Relaxed structures from a DFT study of these cases:
- B on Si's site with added H near the interface of HfO2 on Si(001)
- B on Si's site near the interface of HfO2 on Si(001)

They can include metastable forms and reference structures, such as a clean host or a free molecule. Learned potentials proposed many of the starting structures, and made any amorphous part.

A periodic cell (BH4Hf39O90Si103, net moment 1 μB), relaxed in r2SCAN:
237
Lattice="10.8885 0 0 0 10.8885 0 -0.3885 -0.5417 31.6355" pbc="T T T"
O 1.324 9.343 0.167
O 1.183 4.145 0.287
Si 7.63 8.385 0.393
Si 0.153 10.474 0.403
Si 5.357 10.718 0.439
Si 2.399 3.072 0.551
Si 7.436 3.175 0.749
Si 5.822 4.971 0.726
Si 10.858 5.187 0.656
Si 2.386 8.215 0.7
Si 1.225 1.31 1.684
Si 9.319 9.477 1.706
Si 6.525 1.339 1.865
Si 9.294 4.027 1.936
Si 3.968 4.103 1.939
Si 6.684 6.794 1.902
Si 3.921 9.503 1.888
Si 1.129 6.744 1.98
Si 8.005 -0.021 3.128
Si 2.54 0.014 3.188
Si 10.717 2.601 3.156
Si 5.272 8.124 3.239
Si 10.618 8.151 3.218
Si 5.207 2.66 3.308
Si 2.577 5.44 3.285
Si 8.039 5.47 3.308
Si 1.18 4.012 4.545
Si 1.147 9.523 4.539
Si 6.654 9.513 4.544
Si 3.858 1.312 4.649
Si 9.346 1.304 4.558
Si 6.62 4.067 4.599
Si 3.902 6.805 4.638
Si 9.369 6.802 4.672
Si 5.277 -0.048 5.944
Si 10.688 -0.035 5.948
Si 7.998 2.688 5.933
Si 10.746 5.394 5.948
Si 2.51 8.167 5.943
Si 2.507 2.692 5.98
Si 5.258 5.422 5.98
Si 7.972 8.166 5.969
Si 1.142 1.332 7.325
Si 6.626 1.33 7.308
Si 9.363 4.049 7.3
Si 3.888 4.053 7.333
Si 1.191 6.77 7.324
Si 6.619 6.802 7.325
Si 3.899 9.493 7.307
Si 9.336 9.506 7.335
Si 7.999 5.424 8.645
Si 2.539 -0.023 8.651
Si 7.973 -0.024 8.704
Si 5.262 2.686 8.686
Si 10.696 2.701 8.708
Si 2.544 5.417 8.714
Si 5.241 8.136 8.703
Si 10.697 8.127 8.682
Si 3.872 1.324 10.039
Si 6.641 4.081 10.007
Si 9.341 6.759 10.044
Si 1.194 9.499 10.008
Si 9.318 1.356 10.064
Si 1.19 4.042 10.082
Si 3.921 6.75 10.084
Si 6.582 9.518 10.069
Si 10.739 -0.006 11.364
Si 7.942 2.729 11.424
Si 5.27 5.344 11.447
Si 10.706 5.409 11.435
Si 2.546 8.148 11.392
Si 7.928 8.093 11.39
Si 5.229 0.017 11.456
Si 2.579 2.694 11.466
Si 9.324 9.512 12.609
Si 1.245 6.75 12.746
Si 1.188 1.323 12.802
Si 6.412 1.575 12.801
Si 9.333 4.061 12.805
Si 6.607 6.716 12.815
Si 3.862 9.497 12.798
Si 4.067 3.884 12.885
Si 7.927 0.099 13.817
Si 10.676 8.149 13.985
B 5.249 2.693 14.139
Si 2.678 5.365 14.108
Si 2.57 0.015 14.22
Si -0.145 2.726 14.176
Si 7.926 5.324 14.236
Si 5.196 8.078 14.153
Si 6.652 9.604 15.136
Si 9.216 1.334 15.313
Si 4.096 1.465 15.39
Si 6.409 3.867 15.44
Si 9.427 6.741 15.408
Si 1.129 9.441 15.437
Si 1.297 4.085 15.517
Si 3.91 6.71 15.656
Si 8.089 8.352 16.433
Si 10.31 -0.283 16.555
Si 5.521 0.026 16.723
Si 0.322 5.871 16.721
Si 1.971 7.625 16.666
Si 7.617 2.317 16.754
Si 2.927 2.937 16.865
Si 5.14 5.144 17.085
O 9.16 9.484 17.188
O 6.639 1.091 17.34
O 6.94 7.67 17.312
O 3.994 4.007 17.615
H 8.274 2.951 17.927
O 4.932 9.934 17.918
O 10.564 0.42 18.023
H 2.138 8.042 18.076
O 2.342 2.232 18.22
O -0.013 5.42 18.233
O 5.774 5.705 18.496
Hf 5.958 7.992 19.033
Hf 9.212 10.226 19.305
Hf 0.985 1.387 19.444
O 7.703 8.972 19.395
O 1.654 10.28 19.534
O 3.9 7.879 19.56
Hf 3.661 10 19.678
O 10.569 2.833 19.773
O 8.575 6.143 19.839
O 8.076 0.897 19.874
O 4.314 1.058 19.935
O 5.968 2.998 20.026
Hf 10.11 4.85 19.967
Hf 3.934 3.167 20.187
O 10.1 8.736 20.298
Hf 6.823 4.942 20.417
O 2.467 4.549 20.471
O 8.497 3.768 20.65
O 5.478 9.716 20.59
O 6.507 7.109 20.724
O 10.475 0.37 20.778
Hf 6.237 0.893 20.761
O 4.805 5.053 21.027
O 2.077 1.968 21.051
Hf 3.325 6.61 21.123
Hf 8.374 7.837 21.16
Hf 9.202 2.002 21.374
O 0.341 5.272 21.543
Hf 0.849 9.574 21.468
O 1.512 7.639 21.57
O 2.941 10.065 21.621
O 7.611 9.893 21.875
O 7.302 1.933 22.175
O 4.037 2.879 22.228
Hf 1.658 3.802 22.275
O 4.415 7.663 22.311
O 9.133 6.345 22.411
O 6.89 4.945 22.478
O 5.236 0.461 22.63
O -0.23 2.819 22.552
Hf 3.193 0.862 22.726
Hf 5.688 9.112 22.741
O 10.177 8.732 22.846
O 3.031 5.432 22.922
Hf 0.155 6.762 22.995
Hf 5.013 4.524 23.207
O 7.404 7.958 23.231
O 1.066 -0.253 23.258
O 9.214 0.765 23.394
O 2.033 2.251 23.671
Hf 8.612 9.751 23.707
Hf 7.827 6.004 24.007
Hf 0.203 1.475 24.083
Hf 6.783 1.487 24.087
O 0.861 5.037 24.056
O 1.635 7.726 24.339
O 5.985 3.247 24.39
O 6.666 10.354 24.424
O 3.301 -0.256 24.481
O 5.719 5.988 24.507
O 4.965 8.585 24.745
O 9.931 6.653 24.834
Hf 2.616 5.987 24.942
O 3.658 4.233 25.085
O 8.54 4.417 25.208
Hf 1.657 9.576 25.256
O 0.246 2.857 25.537
O 5.125 1.336 25.586
O 8.859 9.614 25.698
O 0.727 0.399 25.792
O 7.991 1.513 25.761
Hf 10.511 4.801 25.763
O 7.647 7.042 25.833
Hf 4.785 10.272 25.884
Hf 5.671 7.252 26.092
Hf 4.375 2.991 26.405
O 1.407 5.654 26.541
O 3.657 6.827 26.486
Hf 9.407 7.77 26.564
O 0.348 8.706 26.727
Hf 7.793 3.287 26.845
O 3.055 9.486 26.779
O 5.932 4.184 26.895
O 6.228 9.197 27.043
Hf 8.008 -0.136 27.305
O 2.505 2.691 27.345
Hf 0.478 1.824 27.359
O 9.771 3.379 27.355
O 9.89 5.989 27.508
O 4.494 0.324 27.936
O 9.82 0.49 27.862
O 7.097 1.699 28.016
Hf 2.325 6.661 28.112
O 6.116 6.73 28.111
O 8.894 8.893 28.212
O 1.433 0.216 28.551
O 7.821 4.323 28.741
O 3.671 5.287 28.681
Hf -0.071 9.717 28.69
O 4.73 2.949 28.772
Hf 3.124 9.926 28.797
Hf 5.851 4.886 28.883
Hf 10.085 4.622 29.02
O 1.644 8.457 28.995
O 0.526 2.972 29.094
O 6.939 -0.446 29.186
Hf 2.502 3.617 29.16
O 1.195 5.364 29.181
Hf 6.371 8.477 29.175
Hf 5.635 1.162 29.277
O 4.391 8.456 29.253
O 7.482 7.361 30.502
O 10.208 10.232 30.519
O 4.438 -0.018 30.659
O 2.771 2.435 30.752
O 5.36 4.859 30.803
H 7.256 2.286 30.906
O 9.768 5.112 30.917
H 2.651 6.991 31.183
O 6.088 9.028 31.599

A periodic cell (BH4Hf39O90Si103, charge +1), relaxed in r2SCAN:
237
Lattice="10.8885 0 0 0 10.8885 0 -0.3885 -0.5417 31.6355" pbc="T T T"
O 1.323 9.344 0.17
O 1.181 4.144 0.294
Si 7.631 8.386 0.392
Si 0.152 10.475 0.4
Si 5.358 10.719 0.436
Si 2.399 3.072 0.547
Si 7.438 3.176 0.746
Si 5.822 4.97 0.724
Si 10.857 5.188 0.653
Si 2.387 8.215 0.694
Si 1.225 1.311 1.679
Si 9.32 9.478 1.704
Si 6.526 1.341 1.862
Si 9.292 4.028 1.933
Si 3.969 4.104 1.936
Si 6.685 6.794 1.9
Si 3.92 9.504 1.882
Si 1.129 6.746 1.975
Si 8.005 -0.02 3.124
Si 2.539 0.015 3.182
Si 10.717 2.601 3.15
Si 5.271 8.125 3.233
Si 10.619 8.152 3.214
Si 5.207 2.661 3.305
Si 2.576 5.44 3.28
Si 8.038 5.471 3.305
Si 9.346 1.306 4.55
Si 1.179 4.014 4.536
Si 1.146 9.524 4.531
Si 6.652 9.515 4.537
Si 3.857 1.313 4.64
Si 6.619 4.069 4.593
Si 3.901 6.806 4.629
Si 9.368 6.805 4.665
Si 5.275 -0.047 5.938
Si 10.687 -0.034 5.943
Si 7.998 2.689 5.929
Si 10.745 5.395 5.942
Si 2.509 8.168 5.937
Si 2.505 2.694 5.973
Si 5.256 5.424 5.974
Si 7.971 8.169 5.964
Si 1.14 1.335 7.315
Si 6.624 1.332 7.297
Si 3.885 4.056 7.321
Si 9.363 4.051 7.291
Si 1.189 6.772 7.313
Si 6.616 6.805 7.316
Si 3.897 9.494 7.297
Si 9.333 9.509 7.327
Si 2.536 -0.022 8.646
Si 7.997 5.425 8.64
Si 7.968 -0.02 8.701
Si 5.258 2.689 8.68
Si 10.694 2.704 8.704
Si 2.541 5.417 8.709
Si 5.239 8.139 8.698
Si 10.695 8.129 8.677
Si 3.868 1.328 10.026
Si 6.635 4.084 9.995
Si 9.338 6.762 10.034
Si 1.188 9.502 9.998
Si 9.313 1.36 10.054
Si 1.188 4.045 10.073
Si 3.917 6.753 10.071
Si 6.579 9.523 10.061
Si 10.733 -0.003 11.361
Si 7.937 2.734 11.423
Si 5.268 5.35 11.443
Si 10.702 5.412 11.434
Si 2.541 8.149 11.387
Si 7.925 8.098 11.389
Si 5.223 0.02 11.456
Si 2.576 2.694 11.466
Si 9.324 9.512 12.604
Si 1.244 6.75 12.738
Si 1.182 1.326 12.794
Si 6.402 1.583 12.79
Si 9.327 4.067 12.797
Si 6.605 6.721 12.806
Si 3.854 9.5 12.787
Si 4.068 3.886 12.871
Si 7.925 0.101 13.825
Si 10.675 8.151 13.99
B 5.25 2.697 14.15
Si 2.676 5.367 14.111
Si 2.563 0.015 14.217
Si -0.153 2.729 14.174
Si 7.919 5.33 14.237
Si 5.188 8.081 14.152
Si 6.632 9.615 15.127
Si 9.208 1.346 15.315
Si 4.087 1.472 15.367
Si 6.406 3.877 15.436
Si 9.417 6.747 15.404
Si 1.124 9.447 15.439
Si 1.284 4.09 15.501
Si 3.905 6.716 15.652
Si 8.071 8.362 16.448
Si 10.299 -0.277 16.565
Si 5.506 0.035 16.73
Si 0.315 5.877 16.73
Si 1.97 7.634 16.672
Si 7.61 2.329 16.765
Si 2.914 2.936 16.863
Si 5.133 5.147 17.093
O 9.146 9.491 17.179
O 6.623 1.105 17.326
O 6.914 7.677 17.304
O 3.983 4.007 17.586
H 8.263 2.959 17.94
O 4.908 9.945 17.904
O 10.557 0.416 18.028
H 2.15 8.046 18.08
O 2.32 2.211 18.189
O -0.012 5.412 18.233
O 5.765 5.703 18.498
Hf 5.956 7.985 19.06
Hf 9.213 10.225 19.319
O 7.711 8.96 19.388
Hf 0.988 1.386 19.457
O 1.651 10.277 19.533
O 3.899 7.876 19.56
Hf 3.657 10.001 19.686
O 10.569 2.83 19.771
O 8.575 6.134 19.835
O 8.076 0.896 19.871
O 4.322 1.055 19.933
O 5.979 2.995 20.028
Hf 10.111 4.845 19.979
Hf 3.95 3.162 20.231
O 10.105 8.73 20.299
Hf 6.831 4.932 20.438
O 2.477 4.543 20.477
O 5.486 9.704 20.576
O 8.506 3.764 20.669
O 6.513 7.1 20.735
O 10.476 0.367 20.781
Hf 6.241 0.878 20.768
O 4.813 5.045 21.043
O 2.087 1.967 21.053
Hf 3.325 6.604 21.134
Hf 8.384 7.834 21.169
Hf 9.203 1.994 21.388
O 0.348 5.27 21.545
Hf 0.851 9.568 21.475
O 1.517 7.635 21.573
O 2.943 10.06 21.621
O 7.62 9.887 21.866
O 7.3 1.923 22.181
O 4.053 2.865 22.249
Hf 1.657 3.801 22.286
O 4.418 7.662 22.312
O 9.138 6.339 22.408
O 6.898 4.935 22.49
O 5.236 0.44 22.629
O -0.226 2.817 22.554
Hf 3.192 0.849 22.744
O 10.18 8.729 22.844
Hf 5.694 9.104 22.75
O 3.035 5.428 22.927
Hf 0.16 6.759 23.002
Hf 5.02 4.523 23.227
O 7.414 7.957 23.233
O 1.073 -0.252 23.257
O 9.222 0.763 23.39
O 2.035 2.249 23.674
Hf 8.617 9.751 23.712
Hf 7.836 6.003 24.015
Hf 0.206 1.472 24.091
Hf 6.784 1.485 24.098
O 0.864 5.034 24.058
O 1.636 7.723 24.342
O 5.996 3.248 24.407
O 6.677 10.35 24.423
O 3.301 -0.264 24.488
O 5.727 5.991 24.51
O 4.972 8.585 24.745
O 9.933 6.651 24.835
Hf 2.618 5.985 24.949
O 3.666 4.232 25.088
O 8.546 4.416 25.21
Hf 1.657 9.569 25.268
O 0.251 2.854 25.541
O 5.125 1.331 25.582
O 8.87 9.613 25.699
O 0.728 0.394 25.795
O 7.999 1.511 25.759
Hf 10.515 4.797 25.768
O 7.652 7.042 25.836
Hf 4.787 10.269 25.891
Hf 5.676 7.251 26.097
Hf 4.381 2.988 26.409
O 1.41 5.652 26.545
O 3.66 6.828 26.488
Hf 9.41 7.767 26.57
O 0.354 8.7 26.737
Hf 7.796 3.288 26.846
O 3.058 9.481 26.785
O 5.934 4.186 26.898
O 6.232 9.196 27.044
Hf 8.015 -0.136 27.307
O 2.509 2.691 27.346
Hf 0.482 1.823 27.364
O 9.774 3.378 27.358
O 9.893 5.987 27.509
O 4.496 0.324 27.936
O 9.824 0.49 27.866
O 7.096 1.698 28.01
Hf 2.326 6.662 28.116
O 6.12 6.73 28.113
O 8.896 8.893 28.214
O 1.436 0.216 28.555
O 7.824 4.321 28.743
O 3.673 5.29 28.683
Hf -0.068 9.716 28.693
O 4.733 2.95 28.773
Hf 3.127 9.926 28.802
Hf 5.854 4.887 28.883
Hf 10.087 4.621 29.021
O 1.648 8.458 29.004
O 0.53 2.972 29.096
O 6.942 -0.444 29.187
Hf 2.506 3.62 29.159
O 1.197 5.365 29.185
Hf 6.377 8.478 29.173
Hf 5.638 1.162 29.274
O 4.399 8.46 29.26
O 7.485 7.361 30.504
O 10.204 10.234 30.52
O 4.438 -0.015 30.661
O 2.773 2.437 30.753
O 5.358 4.861 30.805
H 7.265 2.286 30.906
O 9.764 5.114 30.919
H 2.652 6.989 31.179
O 6.092 9.031 31.607

A periodic cell (BH4Hf39O90Si103, charge -1), relaxed in HSE06:
237
Lattice="10.8885 0 0 0 10.8885 0 -0.3885 -0.5417 31.6355" pbc="T T T"
O 6.543 9.62 0.028
O 1.377 9.371 0.177
O 1.213 4.16 0.317
Si 7.666 8.413 0.419
Si 0.192 10.483 0.41
Si 5.453 10.78 0.515
Si 2.418 3.078 0.579
Si 5.863 4.973 0.745
Si -0.002 5.201 0.667
Si 2.436 8.25 0.728
Si 7.481 3.19 0.805
Si 1.248 1.321 1.709
Si 9.366 9.488 1.729
Si 6.714 6.81 1.914
Si 3.971 9.542 1.908
Si 6.596 1.367 1.956
Si 4.006 4.105 1.954
Si 9.334 4.052 1.971
Si 1.167 6.765 1.986
Si 2.574 0.032 3.21
Si 8.068 -0.014 3.175
Si 10.75 2.616 3.183
Si 10.659 8.16 3.238
Si 5.24 2.682 3.349
Si 2.612 5.451 3.292
Si 8.067 5.493 3.328
Si 5.305 8.141 3.255
Si 9.393 1.318 4.596
Si 1.218 4.027 4.562
Si 6.653 4.09 4.625
Si 3.935 6.817 4.649
Si 1.185 9.536 4.558
Si 6.692 9.521 4.566
Si 3.887 1.327 4.676
Si 9.401 6.818 4.692
Si 8.028 2.7 5.95
Si 5.31 -0.04 5.956
Si 10.73 -0.026 5.971
Si 2.537 2.707 6
Si 5.287 5.438 5.998
Si 10.777 5.404 5.959
Si 2.542 8.175 5.954
Si 8.005 8.177 5.988
Si 1.176 1.343 7.346
Si 6.655 1.339 7.322
Si 9.394 4.059 7.314
Si 1.221 6.779 7.335
Si 6.649 6.814 7.343
Si 3.93 9.5 7.318
Si 3.92 4.065 7.351
Si 9.369 9.516 7.351
Si 2.571 -0.017 8.657
Si 8.001 -0.018 8.709
Si 5.29 2.691 8.694
Si 10.721 2.708 8.715
Si 2.57 5.426 8.72
Si 8.026 5.43 8.65
Si 5.268 8.144 8.711
Si 10.725 8.133 8.687
Si 3.901 1.326 10.048
Si 6.671 4.085 10.014
Si 9.368 6.763 10.049
Si 1.223 9.504 10.012
Si 9.343 1.361 10.072
Si 1.215 4.048 10.088
Si 3.948 6.757 10.093
Si 6.609 9.525 10.076
Si -0.126 -0.004 11.356
Si 7.964 2.729 11.418
Si 5.291 5.343 11.441
Si 10.729 5.411 11.428
Si 7.95 8.093 11.38
Si 2.571 8.153 11.389
Si 5.257 0.021 11.452
Si 2.6 2.697 11.455
Si 9.338 9.518 12.599
Si 1.264 6.756 12.742
Si 1.212 1.326 12.795
Si 6.438 1.575 12.802
Si 9.355 4.061 12.8
Si 6.627 6.717 12.807
Si 3.888 9.5 12.797
Si 4.084 3.883 12.883
Si 7.939 0.097 13.785
Si 10.69 8.15 13.956
B 5.259 2.695 14.104
Si 2.695 5.362 14.079
Si 5.219 8.076 14.135
Si 2.592 0.019 14.203
Si -0.122 2.725 14.159
Si 7.945 5.322 14.214
Si 6.682 9.598 15.129
Si 9.236 1.321 15.282
Si 4.119 1.466 15.388
Si 6.419 3.86 15.415
Si 9.448 6.742 15.387
Si 1.144 9.438 15.408
Si 1.322 4.087 15.505
Si 3.925 6.7 15.629
Si 8.118 8.345 16.393
Si 10.327 10.596 16.521
Si 1.982 7.613 16.621
Si 5.54 0.027 16.688
Si 7.63 2.304 16.703
Si 0.335 5.867 16.677
Si 2.948 2.941 16.836
Si 5.152 5.137 17.051
O 9.186 9.478 17.176
O 6.664 1.082 17.316
O 6.982 7.68 17.308
O 4.01 4.007 17.614
H 8.296 2.937 17.871
O 4.953 9.945 17.913
O 10.58 0.419 17.994
H 2.15 8.031 18.031
O 2.365 2.25 18.212
O -0.02 5.431 18.197
O 5.79 5.706 18.464
Hf 5.969 8.007 18.986
Hf 9.219 10.227 19.264
Hf 0.99 1.388 19.4
O 7.704 8.985 19.396
O 3.904 7.892 19.541
O 1.663 10.29 19.514
Hf 3.672 10.007 19.654
O 10.578 2.838 19.752
O 8.586 6.155 19.84
O 8.082 0.887 19.863
O 4.307 1.069 19.942
Hf 10.117 4.857 19.921
O 5.955 3.002 20.024
Hf 3.922 3.18 20.136
O 10.094 8.75 20.284
Hf 6.817 4.958 20.382
O 2.464 4.566 20.454
O 8.495 3.774 20.59
O 5.473 9.736 20.585
O 10.483 0.378 20.744
Hf 6.237 0.91 20.74
O 6.507 7.118 20.686
O 2.072 1.983 21.019
O 4.799 5.065 20.996
Hf 3.327 6.619 21.096
Hf 8.367 7.839 21.136
Hf 9.207 2.017 21.323
Hf 0.844 9.58 21.438
O 0.328 5.272 21.519
O 1.503 7.645 21.552
O 2.931 10.082 21.6
O 7.589 9.896 21.883
O 7.322 1.937 22.149
O 4.012 2.904 22.195
Hf 1.655 3.803 22.242
O 4.412 7.669 22.286
O 6.881 4.967 22.446
O 9.124 6.357 22.409
O -0.235 2.813 22.528
O 5.243 0.494 22.614
Hf 3.199 0.887 22.679
Hf 5.679 9.117 22.718
O 10.165 8.734 22.83
O 3.03 5.437 22.902
Hf 0.145 6.762 22.973
O 1.052 -0.269 23.248
Hf 5.012 4.529 23.172
O 7.389 7.959 23.219
O 9.208 0.758 23.394
O 2.024 2.246 23.637
Hf 8.6 9.746 23.688
O 0.854 5.04 24.035
Hf 7.811 6.007 23.991
Hf 0.198 1.473 24.054
Hf 6.781 1.496 24.053
O 5.997 3.251 24.332
O 1.627 7.715 24.322
O 3.307 -0.251 24.442
O 6.636 10.363 24.417
O 5.71 5.984 24.495
O 4.96 8.574 24.729
O 9.92 6.644 24.821
Hf 2.607 5.972 24.914
O 3.656 4.224 25.071
O 8.528 4.416 25.196
Hf 1.65 9.584 25.196
O 0.227 2.848 25.516
O 5.115 1.36 25.574
Hf 10.493 4.793 25.742
O 8.827 9.601 25.682
O 0.735 0.406 25.767
O 7.965 1.51 25.752
O 7.633 7.03 25.83
Hf 4.805 10.28 25.832
Hf 5.658 7.249 26.085
Hf 4.346 2.987 26.41
O 1.397 5.626 26.513
O 3.64 6.804 26.477
Hf 9.404 7.767 26.539
O 0.328 8.724 26.682
O 3.064 9.469 26.714
Hf 7.778 3.284 26.836
O 5.915 4.167 26.89
O 6.205 9.186 27.027
Hf 8.004 -0.131 27.287
Hf 0.466 1.818 27.334
O 2.483 2.682 27.346
O 9.762 3.378 27.336
O 9.893 5.985 27.493
O 9.822 0.476 27.845
O 4.489 0.317 27.92
O 7.122 1.705 28.023
Hf 2.288 6.607 28.08
O 6.067 6.734 28.125
O 8.9 8.886 28.194
O 1.427 0.197 28.524
O 7.811 4.335 28.719
O 3.647 5.263 28.69
Hf -0.085 9.707 28.674
Hf 3.099 9.895 28.679
O 4.715 2.936 28.76
Hf 5.825 4.873 28.881
O 1.641 8.418 28.925
Hf 10.059 4.609 29.01
O 6.951 -0.449 29.145
O 0.502 2.951 29.079
Hf 2.473 3.591 29.173
O 1.175 5.329 29.168
Hf 6.379 8.486 29.177
Hf 5.634 1.15 29.266
O 4.419 8.56 29.328
O 7.487 7.398 30.521
O 10.244 10.213 30.52
O 4.606 0.123 30.77
O 2.751 2.428 30.764
O 5.399 4.823 30.81
O 9.792 5.087 30.917
H 7.304 2.278 30.971
H 2.694 7.024 31.209

A periodic cell (BH4Hf39O90Si103, net moment 1 μB), relaxed in HSE06:
237
Lattice="10.8885 0 0 0 10.8885 0 -0.3885 -0.5417 31.6355" pbc="T T T"
O 6.504 9.595 0
O 1.348 9.36 0.186
O 1.193 4.148 0.318
Si 7.646 8.406 0.411
Si 0.175 10.485 0.408
Si 5.392 10.744 0.464
Si 2.409 3.08 0.57
Si 5.843 4.977 0.741
Si 10.872 5.196 0.664
Si 2.406 8.235 0.724
Si 7.454 3.188 0.788
Si 1.237 1.321 1.699
Si 9.34 9.491 1.717
Si 6.547 1.353 1.902
Si 3.986 4.111 1.95
Si 6.698 6.808 1.91
Si 3.941 9.526 1.901
Si 9.311 4.044 1.955
Si 1.143 6.756 1.988
Si 8.029 -0.012 3.144
Si 2.554 0.027 3.199
Si 10.731 2.612 3.167
Si 5.286 8.136 3.247
Si 10.633 8.161 3.226
Si 5.219 2.673 3.325
Si 2.592 5.449 3.29
Si 8.05 5.487 3.316
Si 1.196 4.022 4.549
Si 1.162 9.533 4.543
Si 6.67 9.522 4.55
Si 9.363 1.316 4.569
Si 6.634 4.081 4.605
Si 3.915 6.816 4.64
Si 3.869 1.324 4.66
Si 9.382 6.815 4.679
Si 5.29 -0.04 5.943
Si 8.01 2.699 5.934
Si 10.759 5.403 5.946
Si 2.522 8.175 5.942
Si 10.704 -0.027 5.95
Si 2.518 2.703 5.984
Si 5.27 5.433 5.981
Si 7.985 8.177 5.972
Si 1.154 1.341 7.325
Si 6.638 1.339 7.304
Si 3.901 4.063 7.331
Si 9.377 4.058 7.297
Si 1.203 6.778 7.32
Si 6.63 6.812 7.324
Si 3.912 9.5 7.302
Si 9.349 9.515 7.334
Si 2.551 -0.017 8.642
Si 8.01 5.431 8.636
Si 7.983 -0.016 8.696
Si 5.272 2.692 8.678
Si 10.705 2.708 8.701
Si 2.554 5.424 8.706
Si 5.251 8.143 8.696
Si 10.708 8.134 8.673
Si 3.883 1.328 10.026
Si 6.652 4.088 9.993
Si 9.352 6.765 10.032
Si 1.204 9.505 9.995
Si 9.326 1.363 10.054
Si 1.2 4.049 10.071
Si 3.931 6.757 10.073
Si 6.592 9.527 10.058
Si 10.746 -0.001 11.346
Si 5.239 0.022 11.442
Si 2.587 2.696 11.448
Si 7.95 2.735 11.408
Si 5.279 5.349 11.429
Si 10.715 5.414 11.419
Si 7.936 8.098 11.371
Si 2.554 8.153 11.375
Si 9.331 9.515 12.587
Si 1.254 6.754 12.726
Si 1.196 1.327 12.78
Si 6.417 1.584 12.78
Si 9.34 4.066 12.786
Si 6.616 6.722 12.792
Si 3.869 9.501 12.778
Si 4.077 3.884 12.86
Si 7.932 0.1 13.792
Si 10.683 8.152 13.96
Si -0.138 2.728 14.15
B 5.255 2.698 14.116
Si 2.687 5.365 14.079
Si 5.201 8.078 14.128
Si 2.576 0.018 14.194
Si 7.931 5.33 14.21
Si 6.653 9.609 15.11
Si 9.225 1.333 15.283
Si 4.102 1.473 15.354
Si 6.411 3.875 15.409
Si 9.43 6.749 15.379
Si 1.133 9.442 15.409
Si 1.302 4.091 15.483
Si 3.915 6.705 15.623
Si 8.094 8.362 16.41
Si 10.315 -0.283 16.533
Si 1.976 7.621 16.625
Si 5.522 0.037 16.695
Si 7.621 2.321 16.708
Si 0.323 5.873 16.688
Si 2.932 2.941 16.832
Si 5.142 5.144 17.059
O 9.165 9.489 17.166
O 6.644 1.1 17.293
O 6.95 7.694 17.299
O 3.996 4.008 17.576
H 8.279 2.946 17.883
O 4.93 9.962 17.897
O 10.575 0.412 18.002
H 2.162 8.033 18.034
O 2.336 2.223 18.17
O -0.02 5.42 18.197
O 5.778 5.705 18.466
Hf 5.972 7.997 19.023
Hf 9.226 10.226 19.287
Hf 1.001 1.389 19.419
O 7.721 8.968 19.393
O 3.912 7.892 19.546
O 1.669 10.289 19.52
Hf 3.678 10.012 19.669
O 10.585 2.834 19.758
O 8.593 6.142 19.843
O 8.088 0.887 19.869
O 4.328 1.069 19.942
Hf 10.126 4.849 19.942
O 5.979 3 20.038
Hf 3.952 3.176 20.202
O 10.108 8.745 20.295
Hf 6.838 4.944 20.416
O 2.487 4.564 20.469
O 8.515 3.769 20.626
O 5.494 9.723 20.573
O 6.522 7.104 20.702
O 10.492 0.375 20.752
Hf 6.251 0.893 20.76
O 2.095 1.987 21.025
O 4.82 5.057 21.025
Hf 3.339 6.618 21.116
Hf 8.384 7.837 21.151
Hf 9.219 2.005 21.354
O 0.346 5.274 21.527
Hf 0.858 9.578 21.454
O 1.522 7.645 21.562
O 2.947 10.076 21.604
O 7.61 9.891 21.878
O 7.327 1.925 22.172
O 4.042 2.89 22.229
Hf 1.665 3.809 22.263
O 4.43 7.672 22.296
O 9.144 6.357 22.412
O -0.218 2.817 22.537
O 6.904 4.951 22.472
O 5.247 0.466 22.621
Hf 3.2 0.866 22.713
Hf 5.699 9.116 22.739
O 10.189 8.738 22.838
O 3.046 5.442 22.914
Hf 0.164 6.766 22.986
O 1.085 -0.248 23.245
Hf 5.026 4.535 23.204
O 7.414 7.96 23.222
O 9.238 0.757 23.387
O 2.039 2.253 23.649
Hf 8.619 9.751 23.699
O 0.874 5.044 24.046
Hf 7.841 6.007 24.006
Hf 0.216 1.477 24.07
Hf 6.785 1.492 24.082
O 1.642 7.727 24.333
O 5.991 3.248 24.377
O 6.671 10.358 24.416
O 3.319 -0.258 24.466
O 5.741 5.989 24.505
O 4.983 8.581 24.741
O 9.941 6.648 24.829
Hf 2.623 5.989 24.932
O 3.675 4.242 25.075
O 8.553 4.418 25.21
Hf 1.67 9.582 25.239
O 0.255 2.854 25.528
O 5.131 1.342 25.583
O 8.862 9.608 25.689
O 0.748 0.405 25.775
O 7.989 1.512 25.755
Hf 10.521 4.798 25.757
O 7.661 7.042 25.83
Hf 4.806 10.273 25.869
Hf 5.687 7.251 26.094
Hf 4.383 2.996 26.397
O 1.42 5.651 26.53
O 3.666 6.822 26.48
Hf 9.426 7.77 26.554
O 0.355 8.72 26.71
Hf 7.81 3.284 26.85
O 3.074 9.487 26.757
O 5.946 4.168 26.901
O 6.233 9.186 27.037
Hf 8.031 -0.137 27.302
Hf 0.497 1.822 27.347
O 2.522 2.69 27.343
O 9.791 3.384 27.348
O 9.911 5.989 27.502
O 4.518 0.311 27.931
O 9.844 0.486 27.852
O 7.132 1.694 28.023
Hf 2.335 6.639 28.101
O 6.117 6.725 28.118
O 8.921 8.896 28.201
O 1.451 0.209 28.539
O 7.836 4.323 28.733
O 3.684 5.272 28.68
Hf -0.055 9.717 28.685
O 4.745 2.936 28.774
Hf 3.135 9.917 28.758
Hf 5.858 4.873 28.888
Hf 10.099 4.619 29.016
O 1.663 8.444 28.965
O 0.541 2.967 29.08
O 6.96 -0.455 29.167
Hf 2.514 3.606 29.166
O 1.213 5.348 29.176
Hf 6.384 8.476 29.174
Hf 5.658 1.15 29.27
O 4.414 8.483 29.275
O 7.488 7.386 30.52
O 10.241 10.23 30.52
O 4.503 0.024 30.689
O 2.767 2.444 30.768
O 5.389 4.839 30.812
H 7.277 2.29 30.949
O 9.795 5.102 30.916
H 2.669 7.011 31.208
